Computed values

trigonal NbPt3Se6Te2 (space group P3m1, trigonal)
functional: r2SCAN+rVV10
remark: doubtful: it includes the strain energy of another functional's geometry
E_f: -0.52 eV/atom

tetragonal BaLaS5Ti2 (space group P4/mmm, tetragonal)
functional: HSE06
remark: doubtful: it includes the strain energy of another functional's geometry
E_f: -1.86 eV/atom

trigonal Co2MnPd (space group P3m1, trigonal)
functional: rMS-RPBEl
remark: doubtful: it includes the strain energy of another functional's geometry
E_f: 0.06 eV/atom

rhombohedral Co5Fe2Pd (space group R3m, rhombohedral)
functional: SevenNet-l3i5 (machine-learned potential)
E_f: 0.07 eV/atom

Sr2HgSn (space group Pm-3m)
functional: LDA
remark: doubtful: it includes the strain energy of another functional's geometry
E_f: -0.65 eV/atom

tetragonal Ga2IrZr5 (space group I4/mmm, tetragonal)
functional: MACE-MPA-0 (machine-learned potential)
E_f: -0.44 eV/atom

cubic HfZn7 (space group Fm-3m, cubic)
functional: PET-OMAD-S (machine-learned potential)
E_f: 0.00 eV/atom

monoclinic Al2InN2Sb (space group Cm, monoclinic)
functional: PET-OMAD-S (machine-learned potential)
E_f: -0.43 eV/atom

NaBiSTe (space group R3m)
functional: HSE06
E_f: -0.67 eV/atom

Ag5Ge (space group C2/m)
functional: RPA@r2SCAN
remark: doubtful: it includes the strain energy of another functional's geometry
E_f: 0.11 eV/atom

hexagonal GaSeTeTl (space group P-6m2, hexagonal)
functional: BEEF-vdW
E_f: -0.23 eV/atom

Hf2Co2Pt (space group P4/mbm)
functional: r2SCAN
E_f: -0.57 eV/atom

trigonal Ga3NP2 (space group P3m1, trigonal)
functional: r2SCAN
E_f: -0.33 eV/atom

tetragonal CoSi2TiZr (space group I-4m2, tetragonal)
functional: PBEsol
E_f: -0.66 eV/atom

tetragonal BCrO4 (space group I-4, tetragonal)
functional: PBEsol
E_f: -2.00 eV/atom

tetragonal CuIn2SbSe2 (space group I-4m2, tetragonal)
functional: MACE-MPA-0 (machine-learned potential)
E_f: -0.31 eV/atom

monoclinic CrH6Na3 (space group C2/m, monoclinic)
functional: GAM
E_f: -0.02 eV/atom

trigonal N3TiVZr (space group P-3m1, trigonal), P-3m1 configuration, 33% heteroatomic pairs
functional: r2SCAN
E_f: -1.66 eV/atom

orthorhombic HNiS2 (space group Pmn21, orthorhombic)
functional: LDA
remark: doubtful: it includes the strain energy of another functional's geometry
E_f: -0.40 eV/atom

rhombohedral LaO6Pb2Ta (space group R-3, rhombohedral)
functional: MS2
remark: doubtful: it includes the strain energy of another functional's geometry
E_f: -2.29 eV/atom

CsSnH (space group P21/m)
functional: vdW-DF
E_f: -0.39 eV/atom

trigonal Al4In2N3Sb3 (space group P3m1, trigonal)
functional: PET-OMat-S (machine-learned potential)
E_f: -0.24 eV/atom

K2Zn3Cd5P2As4 (space group Fmm2)
functional: PBEsol
E_f: -0.19 eV/atom

cubic Cu4NbRu (space group F-43m, cubic)
functional: PBEsol
E_f: -0.02 eV/atom

rhombohedral As3Be4Na (space group R-3m, rhombohedral)
functional: SCAN+rVV10
E_f: -0.29 eV/atom

monoclinic Cd2SnTe5Zn2 (space group Cc, monoclinic)
functional: PBEsol
E_f: -0.28 eV/atom

tetragonal Fe3Ni2 (space group P4/mmm, tetragonal)
functional: HSE06
remark: doubtful: it includes the strain energy of another functional's geometry
E_f: -0.09 eV/atom

monoclinic Cu2HfK2S4 (space group C2/m, monoclinic)
functional: SG4
remark: doubtful: it includes the strain energy of another functional's geometry
E_f: -1.08 eV/atom

Ti2NbVO8 (space group Pmmm)
functional: r2SCAN
E_f: -3.05 eV/atom

CoIn2 (space group Fm-3m)
functional: PBEsol
E_f: 0.08 eV/atom

tetragonal CHfNZr (space group P4mm, tetragonal)
functional: PET-OMat-S (machine-learned potential)
E_f: -1.43 eV/atom

orthorhombic HgLi2S2Se2Si (space group Fmm2, orthorhombic)
functional: PBEsol+D3
E_f: -0.86 eV/atom